When Ba3Ga2Al3 (P63/mmc) is calculated with r2SCAN, the interband part of Im ε(ω) at a photon energy of 3 eV is 14 and the interband part of Im ε(ω) at a photon energy of 5 eV is 4.7.
We ran r2SCAN on MgNi2Sn (P63/mmc) and found that its interband part of Im ε(ω) at a photon energy of 0.5 eV is 31, its interband part of Im ε(ω) at a photon energy of 0.75 eV is 13, its interband part of Im ε(ω) at a photon energy of 1 eV is 14, its interband part of Im ε(ω) at a photon energy of 1.25 eV is 13, its interband part of Im ε(ω) at a photon energy of 1.5 eV is 11 and its interband part of Im ε(ω) at a photon energy of 2 eV is 8.3.
When PdGaAl (F-43m) is calculated with r2SCAN, the interband part of Im ε(ω) at a photon energy of 0.5 eV is 23, the interband part of Im ε(ω) at a photon energy of 0.75 eV is 21, the interband part of Im ε(ω) at a photon energy of 1 eV is 17, the interband part of Im ε(ω) at a photon energy of 1.25 eV is 7.8, the interband part of Im ε(ω) at a photon energy of 1.5 eV is 4.4 and the interband part of Im ε(ω) at a photon energy of 2 eV is 2.3.
When Ti2TaMo (Immm) is calculated with r2SCAN, the interband part of Im ε(ω) at a photon energy of 0.5 eV is 84, the interband part of Im ε(ω) at a photon energy of 0.75 eV is 48, the interband part of Im ε(ω) at a photon energy of 1 eV is 41, the interband part of Im ε(ω) at a photon energy of 1.25 eV is 38, the interband part of Im ε(ω) at a photon energy of 1.5 eV is 31 and the interband part of Im ε(ω) at a photon energy of 2 eV is 19.